Calculated properties

Formula & Space group & Case & Method & Remark & Result \\
\hline
Hf2PtGe & P21/m & +0.5% biaxial strain in the (001) plane & r2SCAN & - & average DOS within approximately ±0.2 eV of the Fermi level 0.557 states/eV per atom; strain energy 0.738 meV/atom; average in-plane stress (σ$_{xx}$ + σ$_{yy}$)/2 (tensile > 0) 1.168 GPa \\
Co1 Ge1 Ni3 Si3 & R3 & biaxially strained by +1.5% in the (0001) plane & r2SCAN & - & average DOS within approximately ±0.2 eV of the Fermi level 0.312 states/eV per atom; strain energy 4.600 meV/atom; average in-plane stress (σ$_{xx}$ + σ$_{yy}$)/2 (tensile > 0) 4.326 GPa \\
Ge4 Ni2 Pt1 & R$\bar{3}$m & ε$_{biax}$ = +2.4% in the (0001) plane, all other strains zero & r2SCAN & - & average DOS within approximately ±0.2 eV of the Fermi level 0.340 states/eV per atom; strain energy 16.61 meV/atom; average in-plane stress (σ$_{xx}$ + σ$_{yy}$)/2 (tensile > 0) 6.809 GPa \\
Ru2CoPt4Cu & P4/mmm & -0.5% biaxial strain in the (001) plane & HSE06 & - & average DOS within approximately ±0.2 eV of the Fermi level 0.481 states/eV per atom; spin polarisation in the vicinity of the Fermi level 15.95 %; largest atomic spin magnetic moment 2.393 Bohr magnetons \\
Bi1 F6 Mg1 & R$\bar{3}$m & 8 GPa & OFR2 & - & average DOS within approximately ±0.2 eV of the Fermi level 0.299 states/eV per atom \\
Al3 Ga2 Ni1 Sc3 & P$\bar{6}$2m & - & r2SCAN & - & average DOS within approximately ±0.2 eV of the Fermi level 0.277 states/eV per atom \\
In1 Sc3 Zn2 & P4/mmm & - & PBEsol & - & average DOS within approximately ±0.2 eV of the Fermi level 0.816 states/eV per atom; arithmetic mean of the Voigt and Reuss shear moduli 44.43 GPa; aggregate Young's modulus Y (VRH) 112.6 GPa; elastic modulus C$_{11}$ 114.1 GPa; elastic modulus C$_{12}$ 59.46 GPa; elastic modulus C$_{13}$ 68.86 GPa \\
hexagonal close-packed palladium & - & - & LDA (VWN) & - & average DOS within approximately ±0.2 eV of the Fermi level 2.462 states/eV per atom; avg. Fermi velocity v$_{F}$ 2.467 10⁵ m/s \\
Fe3Ir & P4/mmm & - & WC & - & average DOS within approximately ±0.2 eV of the Fermi level 0.799 states/eV per atom; avg. Fermi velocity v$_{F}$ 3.059 10⁵ m/s; spin polarisation in the vicinity of the Fermi level 3.59 %; largest atomic spin magnetic moment 2.677 Bohr magnetons \\
Cu1 Pd2 Zr1 & I4/mmm & - & PBEsol & - & average DOS within approximately ±0.2 eV of the Fermi level 0.386 states/eV per atom; avg. Fermi velocity v$_{F}$ 5.211 10⁵ m/s \\
Fe4 Ga1 Ge3 & R3 & - & TM & - & average DOS within approximately ±0.2 eV of the Fermi level 0.696 states/eV per atom; spin polarisation in the vicinity of the Fermi level -73.91 %; largest atomic spin magnetic moment 1.470 Bohr magnetons \\
B6 Cr1 Mn2 & P6/mmm & - & PBEsol & - & average DOS within approximately ±0.2 eV of the Fermi level 0.454 states/eV per atom; spin polarisation in the vicinity of the Fermi level 25.83 %; largest atomic spin magnetic moment 1.751 Bohr magnetons; magnetocrystalline anisotropy energy E$_{MCA}$ (positive favors an easy axis) -0.065 meV/atom; magnetocrystalline anisotropy constant K (K > 0 for an easy axis) -1.413 MJ/m³; atomic orbital magnetic moment (most magnetic element) 0.001 Bohr magnetons \\
Ca1 Co1 Ge1 & P4/nmm & 6 GPa & rMS-RPBEl & - & average DOS within approximately ±0.2 eV of the Fermi level 0.547 states/eV per atom \\
Au2 Cd1 Te2 & P2$_{1}$/m & same cell size and shape as In$_{2}$CdTe$_{2}$ & LDA & - & average DOS within approximately ±0.2 eV of the Fermi level 0.705 states/eV per atom \\
Al1 As2 In4 N3 & Cm & uniaxial strain ∥ [010]: +2%, transverse dimensions constant & r²SCAN+D3(BJ) & - & average DOS within approximately ±0.2 eV of the Fermi level 0.057 states/eV per atom \\
Nb6CuAsP & P-6 & +1.2% biaxial strain in the (0001) plane & PBEsol & - & average DOS within approximately ±0.2 eV of the Fermi level 0.901 states/eV per atom; strain energy 3.429 meV/atom; average in-plane stress (σ$_{xx}$ + σ$_{yy}$)/2 (tensile > 0) 2.898 GPa \\
Ga3 Ir1 Sc1 Sn2 Y2 & Amm2 & - & r2SCAN & - & average DOS within approximately ±0.2 eV of the Fermi level 0.277 states/eV per atom \\
Cr5 Nb3 & Cmmm & same cell size and shape as V$_{3}$Cr$_{5}$ & r2SCAN & - & average DOS within approximately ±0.2 eV of the Fermi level 0.596 states/eV per atom \\
Cu6 Ge1 Sc2 & C2/m & -1.5% uniaxial deformation along [100] & AM05 & - & average DOS within approximately ±0.2 eV of the Fermi level 0.513 states/eV per atom \\
Mn2Co4SiGe & P4/mmm & +2% biaxial strain in the (001) plane & r2SCAN & - & average DOS within approximately ±0.2 eV of the Fermi level 0.305 states/eV per atom; spin polarisation in the vicinity of the Fermi level 85.95 %; largest atomic spin magnetic moment 3.308 Bohr magnetons; strain energy 8.179 meV/atom; average in-plane stress (σ$_{xx}$ + σ$_{yy}$)/2 (tensile > 0) 6.149 GPa \\
Ir1 Ni3 Ru4 & P2/m & - & vdW-DF3-opt2 & - & average DOS within approximately ±0.2 eV of the Fermi level 1.296 states/eV per atom \\
Hf1 Ni7 & P$\bar{6}$m2 & - & rVV10 & - & average DOS within approximately ±0.2 eV of the Fermi level 1.591 states/eV per atom; spin polarisation in the vicinity of the Fermi level -38.20 %; largest atomic spin magnetic moment 0.248 Bohr magnetons \\
HfRh & P4/mmm & - & r2SCAN & - & average DOS within approximately ±0.2 eV of the Fermi level 0.912 states/eV per atom; avg. Fermi velocity v$_{F}$ 5.323 10⁵ m/s; elastic modulus C$_{11}$ 170.2 GPa; elastic modulus C$_{12}$ 204.3 GPa; elastic modulus C$_{13}$ 196.9 GPa; elastic modulus C$_{33}$ 199.9 GPa \\
As4 Mo1 Nb2 Ta1 & Pmm2 & - & LDA & doubtful: the average over energy may be far from the value at the Fermi level itself, and can even change the other way & average DOS within approximately ±0.2 eV of the Fermi level 0.373 states/eV per atom \\
Al3NiRh & P3m1 & - & r2SCAN & - & average DOS within approximately ±0.2 eV of the Fermi level 0.380 states/eV per atom; arithmetic mean of the Voigt and Reuss shear moduli 80.30 GPa; aggregate Young's modulus Y (VRH) 204.6 GPa; elastic modulus C$_{11}$ 244.4 GPa; elastic modulus C$_{12}$ 102.8 GPa; elastic modulus C$_{13}$ 90.55 GPa \\
In2AlP2As & I4/mmm & - & PBEsol & - & average DOS within approximately ±0.2 eV of the Fermi level 0.482 states/eV per atom; arithmetic mean of the Voigt and Reuss shear moduli 32.36 GPa; aggregate Young's modulus Y (VRH) 86.24 GPa; elastic modulus C$_{11}$ 137.5 GPa; elastic modulus C$_{12}$ 78.20 GPa; elastic modulus C$_{13}$ 44.78 GPa \\
MnFe3Pd3Ni & Pmm2 & - & vdW-DF-cx & doubtful: the average over energy may be far from the value at the Fermi level itself, and can even change the other way & average DOS within approximately ±0.2 eV of the Fermi level 0.727 states/eV per atom \\
As2 Au5 Sn1 & Immm & - & HSE06 & - & average DOS within approximately ±0.2 eV of the Fermi level 0.284 states/eV per atom \\
MnTeS2 & R-3m & -1% biaxial strain in the (0001) plane & LDA & - & average DOS within approximately ±0.2 eV of the Fermi level 0.633 states/eV per atom; avg. Fermi velocity v$_{F}$ 4.098 10⁵ m/s; spin polarisation in the vicinity of the Fermi level -50.71 %; largest atomic spin magnetic moment 1.835 Bohr magnetons; magnetocrystalline anisotropy constant K (K > 0 for an easy axis) -1.440 MJ/m³; atomic orbital magnetic moment (most magnetic element) 0.021 Bohr magnetons \\
Cu1 Hf1 Pb1 & P6$_{3}$/mmc & same cell size and shape as HfCuSn & LDA & - & average DOS within approximately ±0.2 eV of the Fermi level 0.328 states/eV per atom \\
Mo1 Pt1 Ti2 & P4/mmm & - & MS1 & - & average DOS within approximately ±0.2 eV of the Fermi level 0.730 states/eV per atom \\
inverse Heusler Fe2CoSi & F-43m & - & LDA & - & average DOS within approximately ±0.2 eV of the Fermi level 0.477 states/eV per atom; avg. Fermi velocity v$_{F}$ 3.573 10⁵ m/s; spin polarisation in the vicinity of the Fermi level 31.51 %; largest atomic spin magnetic moment 2.585 Bohr magnetons \\